DFT results

Compound & Space group & Case & Method & Result \\
\hline
HfMoN & P3m1 & cell parameters taken from HfMoC & WC & N(E) within ~0.2 eV of E$_{F}$ 0.347 states/eV per atom; Fermi velocity averaged over the Fermi surface 5.581 10⁵ m/s \\
SiIn & I-4m2 & - & GGA-PBE & D$_{calc}$ 5.535 g/cc; average nearest-neighbor distance ⟨d$_{NN}$⟩ 2.792 Å; cell parameter a 5.385 Å; length of lattice vector c 2.957 Å; In-site bond length averaged over the 6 nearest neighbours 2.847 Å \\